DFT results

| formula | symmetry | system | method | remark | computed bandgap energy [eV] | lab value |
|---|---|---|---|---|---|---|
| Rb₂InBiBr₅Cl | P1 | - | evGW0@r2SCAN | - | 3.40 | - |
| CaRu2GeAs | I4mm | +0.5% biaxial strain in the (100) plane | r2SCAN-L | - | 0.00 | - |
| YFeAl₂ | Cmcm | - | PBEsol+SOC | - | 0.00 | - |
| AgInTe₂ | I4̄2d | - | evGW0@r2SCAN | - | 0.91 | band gap = 0.96 eV (chalcopyrite) |
| RbNbO3 | R3m | - | GW (G0W0 from r2SCAN) | - | 4.12 | - |
| MgPtPd₂ | P4/mmm | (001) biaxial strain, ε∥ = +2%, ε⊥ = 0 | optPBE-vdW | - | 0.00 | - |
| Rh₃PtGa₂ | P3̄m1 | - | HSE06 hybrid DFT | - | 0.00 | - |
| Ga₅P₄Sb | R3m | at p = 3 GPa | evGW0@r2SCAN | doubtful | 0.91 | - |
| MoNi | P4/mmm | keeping the MoIr lattice | r2SCAN meta-GGA | - | 0.00 | - |
| Hg3ZnSTe3 | R3m | +2.4% biaxial strain in the (11-20) plane | WC | - | 0.00 | - |
| NbWO₄ | Pm | - | r2SCAN meta-GGA | - | 0.00 | - |
| Ba₂SrSO₆ | Fm3̄m | at p = 3 GPa | sX-LDA | - | 5.56 | - |